DFT results

## H-terminated Ge(111) (one H per surface Ge atom), etch step (*Ge)3GeF + HCl(g) → (*Ge)2GeClF + *GeH (HCl breaking the Ge-Ge back bond), 1.25 nm² cell
transition-state theory on HSE06-D3(BJ)//r2SCAN+rVV10 results
remark: r2SCAN+rVV10 missed its lab check on barriers
log10 reaction rate (s⁻¹ per free site, from gas, 1 Torr, 25 °C): -23.8
log10 reaction rate (s⁻¹ per free site, from gas, 1 Torr, 250 °C): -12.3
log10 reaction rate (s⁻¹ per free site, from gas, 1 Torr, 600 °C): -6.1
log10 of the rate constant in s⁻¹ for passage from the adsorbed state through the TS at 25 °C: -19.6
log10 of the rate constant in s⁻¹ for passage from the adsorbed state through the TS at 250 °C: -6.0
log10 of the rate constant in s⁻¹ for passage from the adsorbed state through the TS at 600 °C: 1.3

## α-cristobalite SiO2(101) with 4.9 single silanols per nm², etch step (*O)3SiBr + HCl(g) → (*O)3SiCl + HBr(g) (HCl replacing Br), 1.63 nm² cell
transition-state theory on rev-vdW-DF2//r2SCAN+rVV10 results
remark: r2SCAN+rVV10 missed its lab check on barriers
log10 reaction rate (s⁻¹ per free site, from gas, 1 Torr, 25 °C): -21.3
log10 reaction rate (s⁻¹ per free site, from gas, 1 Torr, 250 °C): -11.1
log10 reaction rate (s⁻¹ per free site, from gas, 1 Torr, 600 °C): -5.6
log10 of the rate constant in s⁻¹ for passage from the adsorbed state through the TS at 25 °C: -17.7
log10 of the rate constant in s⁻¹ for passage from the adsorbed state through the TS at 250 °C: -4.8
log10 of the rate constant in s⁻¹ for passage from the adsorbed state through the TS at 600 °C: 2.1

## otherwise H-covered Si(001)-2×1, reaction GeH4(g) → GeH3* + H* (dissociative adsorption; GeH3 goes to the Ge atom and H to the Si atom) at the two atoms of one dimer (bare Si and bare Ge), 2.36 nm² cell
transition-state theory on HSE06-D3(BJ)//r2SCAN+rVV10 results
remark: r2SCAN+rVV10 missed its lab check on barriers
base-10 logarithm of the per-site rate (s⁻¹, per free site) of barrier crossing from the gas at 1 Torr and 400 °C: 3.2
base-10 logarithm of the per-site rate (s⁻¹, per free site) of barrier crossing from the gas at 1 Torr and 600 °C: 3.2
base-10 logarithm of the per-site rate (s⁻¹, per free site) of barrier crossing from the gas at 1 Torr and 800 °C: 3.2
base-10 logarithm of the per-site rate (s⁻¹, per free site) of barrier crossing from the gas at 1 Torr and 1000 °C: 3.3
common logarithm of the rate constant in s⁻¹ for the adsorbed reactant to cross the barrier at 400 °C: 9.5
common logarithm of the rate constant in s⁻¹ for the adsorbed reactant to cross the barrier at 600 °C: 10.2

## Cl-covered Si(001)-2×1, strained by +1.5% in its plane, reaction SiH4(g) + Cl* → H* + SiH3Cl(g) (exchange with a surface group; the two bonds swap partners) at a surface Si atom, 2.44 nm² cell
transition-state theory on r2SCAN+rVV10 results
remark: not checked against measurements
base-10 logarithm of the per-site rate (s⁻¹, per free site) of barrier crossing from the gas at 1 Torr and 400 °C: -8.0
base-10 logarithm of the per-site rate (s⁻¹, per free site) of barrier crossing from the gas at 1 Torr and 600 °C: -5.4
base-10 logarithm of the per-site rate (s⁻¹, per free site) of barrier crossing from the gas at 1 Torr and 800 °C: -3.7
base-10 logarithm of the per-site rate (s⁻¹, per free site) of barrier crossing from the gas at 1 Torr and 1000 °C: -2.6

## otherwise H-covered 4H-SiC(0001) with bilayer steps, reaction SiH4(g) → SiH3* + H* (dissociative adsorption; SiH3 goes to the C atom and H to the Si atom) at an atom of a step's edge and a top atom bonded to it (bare C and bare Si), 2.62 nm² cell
transition-state theory on ωB97M-V//r2SCAN+rVV10 results
remark: r2SCAN+rVV10 missed its lab check on barriers
base-10 logarithm of the per-site rate (s⁻¹, per free site) of barrier crossing from the gas at 1 Torr and 1100 °C: 3.2
base-10 logarithm of the per-site rate (s⁻¹, per free site) of barrier crossing from the gas at 1 Torr and 1350 °C: 3.2
base-10 logarithm of the per-site rate (s⁻¹, per free site) of barrier crossing from the gas at 1 Torr and 1600 °C: 3.2
common logarithm of the rate constant in s⁻¹ for the adsorbed reactant to cross the barrier at 1100 °C: 10.7
common logarithm of the rate constant in s⁻¹ for the adsorbed reactant to cross the barrier at 1350 °C: 10.8

## otherwise adsorbate-free GaN(10-10) surface, reaction NH3(g) + H* → NH2* + H2(g) (exchange with a surface group; the molecule's H atom bonds to the surface group's H atom, and the rest of the molecule stays on the surface) at a surface Ga atom, 1.32 nm² cell
transition-state theory on RPBE//r2SCAN+rVV10 results
remark: not checked against measurements
base-10 logarithm of the per-site rate (s⁻¹, per free site) of barrier crossing from the gas at 1 Torr and 700 °C: 0.3
base-10 logarithm of the per-site rate (s⁻¹, per free site) of barrier crossing from the gas at 1 Torr and 900 °C: 0.9
base-10 logarithm of the per-site rate (s⁻¹, per free site) of barrier crossing from the gas at 1 Torr and 1100 °C: 1.4
common logarithm of the rate constant in s⁻¹ for the adsorbed reactant to cross the barrier at 700 °C: 6.1
common logarithm of the rate constant in s⁻¹ for the adsorbed reactant to cross the barrier at 900 °C: 7.5
common logarithm of the rate constant in s⁻¹ for the adsorbed reactant to cross the barrier at 1100 °C: 8.6

## amorphous-phase HfO$_{2}$, θ(F) = 6.7 nm⁻², ligand transfer F* + SiCl2(CH3)2 → Cl* + SiFCl(CH3)2, which hands Cl to a top Hf atom (originally bonded to 5 F and 1 O), 1.19 nm² cell
transition-state theory on rev-vdW-DF2//r2SCAN+rVV10 results
remark: r2SCAN+rVV10 missed its lab check on barriers; a higher saddle may lie on the way; one patch of a glass that a learned potential made; the barrier may be largely the molecule's release from another site; the surface is metastable, as it has a lower form
log10 of the rate per empty site in s⁻¹ for gas-phase reactant at 1 Torr crossing the barrier at 150 °C: -4.1
log10 of the rate per empty site in s⁻¹ for gas-phase reactant at 1 Torr crossing the barrier at 250 °C: -3.3
log10 of the rate per empty site in s⁻¹ for gas-phase reactant at 1 Torr crossing the barrier at 350 °C: -2.8
lg(k/s⁻¹) at 150 °C, reactant already adsorbed: -1.4
lg(k/s⁻¹) at 250 °C, reactant already adsorbed: 1.0
lg(k/s⁻¹) at 350 °C, reactant already adsorbed: 2.7

## hydroxylated monoclinic ZrO$_{2}$(-111) surface with a bridging OH density of 4.5 nm⁻², reaction O-Zr(NEtMe)3* + H2O → O-Zr(NEtMe)2(OH)* + HNEtMe (co-reactant's ligand exchange; following O-H* + Zr(NEtMe)4 → O-Zr(NEtMe)3* + HNEtMe; the grafted Zr is bonded to two O of the surface), 1.33 nm² cell
transition-state theory on r2SCAN+rVV10 results
remark: this method missed its lab check on barriers; the barrier may be largely the molecule's release from another site
base-10 logarithm of the per-site rate (s⁻¹, per free site) of barrier crossing from the gas at 1 Torr and 300 °C: 3.5
base-10 logarithm of the per-site rate (s⁻¹, per free site) of barrier crossing from the gas at 1 Torr and 400 °C: 3.3
common logarithm of the rate constant in s⁻¹ for the adsorbed reactant to cross the barrier at 100 °C: 0.6
common logarithm of the rate constant in s⁻¹ for the adsorbed reactant to cross the barrier at 200 °C: 3.2
common logarithm of the rate constant in s⁻¹ for the adsorbed reactant to cross the barrier at 300 °C: 4.8
common logarithm of the rate constant in s⁻¹ for the adsorbed reactant to cross the barrier at 400 °C: 6.0

## β-Si3N4(0001) with 6.0 NH2 and 6.0 NH per nm², reaction N-Hf(NMe2)3* + NH3 → N-Hf(NH2)(NMe2)2* + HNMe2 (co-reactant's ligand exchange; following N-H* + Hf(NMe2)4 → N-Hf(NMe2)3* + HNMe2; the grafted Hf is bonded to one NH and one NH2 of the surface), 1.50 nm² cell
transition-state theory on RPBE//r2SCAN+rVV10 results
remark: r2SCAN+rVV10 missed its lab check on barriers
base-10 logarithm of the per-site rate (s⁻¹, per free site) of barrier crossing from the gas at 1 Torr and 100 °C: -4.0
base-10 logarithm of the per-site rate (s⁻¹, per free site) of barrier crossing from the gas at 1 Torr and 200 °C: -2.7
base-10 logarithm of the per-site rate (s⁻¹, per free site) of barrier crossing from the gas at 1 Torr and 300 °C: -1.8
base-10 logarithm of the per-site rate (s⁻¹, per free site) of barrier crossing from the gas at 1 Torr and 400 °C: -1.2
common logarithm of the rate constant in s⁻¹ for the adsorbed reactant to cross the barrier at 100 °C: 4.0
common logarithm of the rate constant in s⁻¹ for the adsorbed reactant to cross the barrier at 200 °C: 5.8

## bare rutile TiO2(110), etch step SOCl2(g) → Cl (on 1 Ti) + SOCl (on 1 O and 1 Ti) (SOCl2 breaking its S-Cl bond), 1.15 nm² cell
transition-state theory on r2SCAN+rVV10 results
remark: not checked against measurements; sensitive to the slab's thickness
log10 of the rate per empty site in s⁻¹ for gas-phase reactant at 1 Torr crossing the barrier at 600 °C: 4.1
lg(k/s⁻¹) at 25 °C, reactant already adsorbed: 8.1
lg(k/s⁻¹) at 250 °C, reactant already adsorbed: 9.7
lg(k/s⁻¹) at 600 °C, reactant already adsorbed: 10.6

## clean GaAs(001)-c(4×4)β, reaction Si2H6(g) → SiH3* + SiH3* (dissociative adsorption) at the two atoms of one dimer (bare As and bare As), the dimer is the middle one of its block, 1.28 nm² cell
transition-state theory on RPBE//r2SCAN+rVV10 results
remark: r2SCAN+rVV10 missed its lab check on barriers
base-10 logarithm of the per-site rate (s⁻¹, per free site) of barrier crossing from the gas at 1 Torr and 400 °C: -13.5
base-10 logarithm of the per-site rate (s⁻¹, per free site) of barrier crossing from the gas at 1 Torr and 550 °C: -10.6
base-10 logarithm of the per-site rate (s⁻¹, per free site) of barrier crossing from the gas at 1 Torr and 700 °C: -8.6

## H-terminated Si(001)-(2×1) apart from the reaction site, with one subsurface P atom directly below the reaction site, reaction SiH2Cl2(g) → SiH2Cl* + Cl* (dissociative adsorption) at the two atoms of one dimer (bare Si and bare Si), 2.36 nm² cell
transition-state theory on r2SCAN+rVV10 results
remark: this method missed its lab check on barriers; a lower path may exist
base-10 logarithm of the per-site rate (s⁻¹, per free site) of barrier crossing from the gas at 1 Torr and 400 °C: 1.5
base-10 logarithm of the per-site rate (s⁻¹, per free site) of barrier crossing from the gas at 1 Torr and 600 °C: 1.6
base-10 logarithm of the per-site rate (s⁻¹, per free site) of barrier crossing from the gas at 1 Torr and 800 °C: 1.6
base-10 logarithm of the per-site rate (s⁻¹, per free site) of barrier crossing from the gas at 1 Torr and 1000 °C: 1.7
common logarithm of the rate constant in s⁻¹ for the adsorbed reactant to cross the barrier at 400 °C: 10.2
common logarithm of the rate constant in s⁻¹ for the adsorbed reactant to cross the barrier at 600 °C: 10.6

## hydroxylated (0001) surface of α-Al$_{2}$O$_{3}$ with a bridging OH density of 15.3 nm⁻², reaction O-MoCl4* + H2O → O-MoCl3(OH)* + HCl (co-reactant's ligand exchange; following O-H* + MoCl5 → O-MoCl4* + HCl; the grafted Mo is bonded to one O of the surface), 1.37 nm² cell
transition-state theory on HSE06-D3(BJ)//r2SCAN+rVV10 results
remark: r2SCAN+rVV10 missed its lab check on barriers; the products lie above the transition state
base-10 logarithm of the per-site rate (s⁻¹, per free site) of barrier crossing from the gas at 1 Torr and 100 °C: -1.2
base-10 logarithm of the per-site rate (s⁻¹, per free site) of barrier crossing from the gas at 1 Torr and 200 °C: -0.5
base-10 logarithm of the per-site rate (s⁻¹, per free site) of barrier crossing from the gas at 1 Torr and 300 °C: -0.1
base-10 logarithm of the per-site rate (s⁻¹, per free site) of barrier crossing from the gas at 1 Torr and 400 °C: 0.2
common logarithm of the rate constant in s⁻¹ for the adsorbed reactant to cross the barrier at 100 °C: 0.7
common logarithm of the rate constant in s⁻¹ for the adsorbed reactant to cross the barrier at 200 °C: 3.1

## β-ZrF$_{4}$ (100) surface, ligand transfer F* + TiCl4 → Cl* + TiFCl3, which hands Cl to a top Zr atom (originally bonded to 6 F), 1.54 nm² cell
transition-state theory on ωB97M-V//r2SCAN+rVV10 results
remark: r2SCAN+rVV10 missed its lab check on barriers; a higher saddle may lie on the way; a lower path may exist; the products lie above the transition state; the saddle may be that of another motion
log10 of the rate per empty site in s⁻¹ for gas-phase reactant at 1 Torr crossing the barrier at 250 °C: 4.2
log10 of the rate per empty site in s⁻¹ for gas-phase reactant at 1 Torr crossing the barrier at 350 °C: 3.6
lg(k/s⁻¹) at 150 °C, reactant already adsorbed: 7.9
lg(k/s⁻¹) at 250 °C, reactant already adsorbed: 8.9
lg(k/s⁻¹) at 350 °C, reactant already adsorbed: 9.6

## adsorbate-free amorphous InGaZnO$_{4}$, etch step *Zn + *OH + HF(g) → *Zn-F + H2O(g) (HF turning OH into H2O, with its F going to Zn; once the site has reacted with 1 HF), 1.16 nm² cell
transition-state theory on RPBE//r2SCAN+rVV10 results
remark: not checked against measurements; a barrierless path may exist; one patch of a glass that a learned potential made; the products lie above the transition state; the saddle may be that of another motion
log10 of the rate per empty site in s⁻¹ for gas-phase reactant at 1 Torr crossing the barrier at 25 °C: -6.5
log10 of the rate per empty site in s⁻¹ for gas-phase reactant at 1 Torr crossing the barrier at 250 °C: -2.7
log10 of the rate per empty site in s⁻¹ for gas-phase reactant at 1 Torr crossing the barrier at 600 °C: -0.7

## non-crystalline AlOF, ligand transfer F* + BCl3 → Cl* + BFCl2, which hands Cl to a top Al atom (originally bonded to 4 F and 2 O), 1.39 nm² cell
transition-state theory on rev-vdW-DF2//r2SCAN+rVV10 results
remark: r2SCAN+rVV10 missed its lab check on barriers; a lower path may exist; much of the barrier may be the way back from a partly reacted state; one site of one small amorphous model; the barrier may be largely the molecule's release from another site; the starting site has a lower form
log10 of the rate per empty site in s⁻¹ for gas-phase reactant at 1 Torr crossing the barrier at 150 °C: 0.6
log10 of the rate per empty site in s⁻¹ for gas-phase reactant at 1 Torr crossing the barrier at 250 °C: 0.8
log10 of the rate per empty site in s⁻¹ for gas-phase reactant at 1 Torr crossing the barrier at 350 °C: 1.0
lg(k/s⁻¹) at 150 °C, reactant already adsorbed: 9.6
lg(k/s⁻¹) at 250 °C, reactant already adsorbed: 10.4
lg(k/s⁻¹) at 350 °C, reactant already adsorbed: 10.9

## fluorine-passivated β-Ga$_{2}$O$_{3}$(010) with 11.6 fluorine atoms per nm², ligand transfer F* + SiHCl(CH3)2 → Cl* + SiHF(CH3)2, which hands Cl to a top Ga atom (originally bonded to 3 F and 2 O), 1.37 nm² cell
transition-state theory on rev-vdW-DF2//r2SCAN+rVV10 results
remark: r2SCAN+rVV10 missed its lab check on barriers; the surface is metastable, as it has a lower form
log10 of the rate per empty site in s⁻¹ for gas-phase reactant at 1 Torr crossing the barrier at 150 °C: 1.9
log10 of the rate per empty site in s⁻¹ for gas-phase reactant at 1 Torr crossing the barrier at 250 °C: 1.4
log10 of the rate per empty site in s⁻¹ for gas-phase reactant at 1 Torr crossing the barrier at 350 °C: 1.1
lg(k/s⁻¹) at 150 °C, reactant already adsorbed: 4.3
lg(k/s⁻¹) at 250 °C, reactant already adsorbed: 5.7
lg(k/s⁻¹) at 350 °C, reactant already adsorbed: 6.6